First-principles data

formula; space group; system; functional; remark; result
CaMgSbI; R-3m; -; DFT (LDA); -; hole mass (harmonic mean over directions) 0.401 m_e
LaTaN2Se; P4mm, no. 99; -; SCAN+rVV10; -; hole mass (harmonic mean over directions) 0.412 m_e
MgY4Se7; Cm, no. 8; -; DFT (r2SCAN); -; "hole mass (harmonic mean over directions) 0.523 m_e; shear modulus (Hill average) 31.25 GPa; Young's modulus (Hill average) 80.86 GPa; Poisson's ratio (Hill average) 0.294; longitudinal speed of sound in a polycrystal 4.572 km/s; transverse speed of sound in a polycrystal 2.471 km/s"
Cs3KAuCl3; P4/mmm, no. 123; -; DFT (LDA); -; "hole mass (harmonic mean over directions) 0.475 m_e; shear modulus (Hill average) 7.52 GPa; Young's modulus (Hill average) 19.86 GPa; highest zone-centre vibration of the computed cell 133.6 cm⁻¹; energy of mixing from K4AuCl3 and Cs4AuCl3 in the Pm-3m structure 24.57 meV/atom; Poisson's ratio (Hill average) 0.321"
Cd4SSe2Te; I-42m; -; hybrid DFT (HSE06); -; hole mass (harmonic mean over directions) 0.300 m_e
Zn4Al3GaAs4O4; P1; -; DFT (r2SCAN); -; hole mass (harmonic mean over directions) 0.711 m_e
ordered Mg0.5Cd0.25Zn0.25Te0.5Se0.5; Pmm2, no. 25; -; vdW-DF3-opt1; -; "hole mass (harmonic mean over directions) 0.301 m_e; energy of mixing from Mg2CdZnTe4 and Mg2CdZnSe4 in the Pmm2 structure 18.92 meV/atom"
NaLi2Sb; R3m, no. 160; -; DFT (LDA); doubtful; hole mass (harmonic mean over directions) 0.272 m_e
ordered Ti2Ni2InSb0.5As0.5; I-4, no. 82; -; DFT-PBEsol; -; "hole mass (harmonic mean over directions) 0.950 m_e; shear modulus (Hill average) 73.14 GPa; Young's modulus (Hill average) 186.9 GPa; elastic constant C11 242.1 GPa; elastic constant C12 86.94 GPa"
Rb2SnH6; P-3m1, no. 164; -; DFT (LDA); -; hole mass (harmonic mean over directions) 0.772 m_e
Li3ClI2; Imm2; -; AM05; -; hole mass (harmonic mean over directions) 1.125 m_e
Na2Mg2SbAs; P4/nmm; 2 + 2 superlattice; DFT (r2SCAN); -; hole mass (harmonic mean over directions) 0.471 m_e
MgGa2S4; Cmcm, no. 63; -; DFT (r2SCAN); doubtful; hole mass (harmonic mean over directions) 0.619 m_e
Ag2TaPO6; P-1, no. 2; -; DFT (r2SCAN); -; "hole mass (harmonic mean over directions) 2.701 m_e; highest zone-centre vibration of the computed cell 1092 cm⁻¹"
Al3PAsSb; Cm, no. 8; -; DFT (LDA); -; hole mass (harmonic mean over directions) 0.242 m_e
Mg5NiO6; C2/m, no. 12; -; DFT-PBEsol; doubtful; hole mass (harmonic mean over directions) 1.628 m_e
Cs2RbMg3H9; R-3m; -; DFT (LDA); -; hole mass (harmonic mean over directions) 0.969 m_e
ordered Mg2Ta0.5Nb0.5N3; Cm, no. 8; -; DFT-PBEsol; -; "hole mass (harmonic mean over directions) 1.817 m_e; shear modulus (Hill average) 43.10 GPa; Young's modulus (Hill average) 114.9 GPa; highest zone-centre vibration of the computed cell 838.0 cm⁻¹; Poisson's ratio (Hill average) 0.333; longitudinal speed of sound in a polycrystal 5.976 km/s"
BaMgPH; P3m1, no. 156; -; DFT-PBEsol; -; "hole mass (harmonic mean over directions) 0.479 m_e; shear modulus (Hill average) 29.57 GPa; Young's modulus (Hill average) 72.26 GPa; elastic constant C11 111.6 GPa; elastic constant C12 47.12 GPa"
BaMgN12; F222; -; DFT (r2SCAN); doubtful; hole mass (harmonic mean over directions) 2.053 m_e
Al2TeSe4; I4/m, no. 87; -; TASK; -; hole mass (harmonic mean over directions) 1.100 m_e
CdPSeS2; C2/m, no. 12; -; r2SCAN+D3(BJ); -; hole mass (harmonic mean over directions) 0.791 m_e
Cs2AlF5; P4/mmm; -; DFT (r2SCAN); -; hole mass (harmonic mean over directions) 4.334 m_e
Hf2SnPtS8; C2/m, no. 12; -; DFT-PBEsol; doubtful; hole mass (harmonic mean over directions) 0.603 m_e
ordered Ba0.25Ca0.75Se; P4/mmm, no. 123; -; SG4; -; "hole mass (harmonic mean over directions) 0.388 m_e; shear modulus (Hill average) 28.73 GPa; Young's modulus (Hill average) 71.62 GPa; elastic constant C11 82.30 GPa; elastic constant C12 42.07 GPa"
Cd2Be2SSe3; Amm2; -; DFT (LDA); -; hole mass (harmonic mean over directions) 0.289 m_e
ZrPb2S5Se; P3m1, no. 156; -; r2SCAN+rVV10; doubtful: the gap is so narrow that the bands may be inverted; hole mass (harmonic mean over directions) 0.593 m_e
CaAsH; P21/m, no. 11; -; DFT (r2SCAN); -; hole mass (harmonic mean over directions) 0.279 m_e
Cd2Al2O5; R3m, no. 160; -; SCAN+rVV10; -; hole mass (harmonic mean over directions) 2.608 m_e
RbTlGe2Cl6; R3, no. 146; -; DFT (r2SCAN); doubtful: it relaxed to a cell whose proportions differ from the given one's by over 8%; "hole mass (harmonic mean over directions) 1.057 m_e; shear modulus (Hill average) 2.23 GPa; Young's modulus (Hill average) 6.14 GPa; elastic constant C11 14.07 GPa; elastic constant C12 9.42 GPa"
ordered In0.5Ga0.5BN2; I-42m, no. 121; -; DFT (r2SCAN); -; hole mass (harmonic mean over directions) 0.484 m_e
HgPbS2; P-4m2; -; N12; -; hole mass (harmonic mean over directions) 1.070 m_e